DFT results

compound; symmetry; functional; maximum local magnetic moment [μB]; net magnetization [T]; abs(P(E_F)) [%]; min(E_non-FM) − E_FM [meV per magnetic atom]
Sr3Ag4Ga4; Immm; r2SCAN meta-GGA; 0.06; 0.00; 0.00; -6